{"compound": "HfO2", "space_group": "Pca21", "system": "C on O's site next to F on O's site, charge +2, spin 1/2, on the O site with 3 Hf at a mean 2.10 Å and the O site with 3 Hf at a mean 2.10 Å, about C1 symmetry, nucleus: Hf with 6 O at 2.09 to 2.30 Å and 1 C at 2.23 Å, 2.23 Å from the atom with the most spin", "method": "PBEsol on HSE06 geometries", "remark": "the electron may be partly the host's own", "integrated spin magnetization in the atom's Voronoi volume [electrons]": 0.050}
{"compound": "AlH(CH3)2* dissociation to AlH(CH3)* and CH3* on the Al-terminated Al3Ti(110) surface at a precoverage of 8.6 Br nm⁻²", "system": "1.4 nm² cell", "method": "optB88-vdW//rev-vdW-DF2", "remark": "the same calculation in rev-vdW-DF2 missed its lab check on clean surfaces' barriers; the surface itself rearranges; the layer rearranges into a lower form than its reference; an adsorbed state may be short-lived; the layer has a lower arrangement that the search missed; the barrier may be far too high, as the path may not begin at the reactant's lowest pose; counts from the reactant's rearranged layer; may include a further rebuilding of the surface; only an estimate, as no saddle converged", "activation barrier relative to the adsorbed reactant [eV]": 1.45}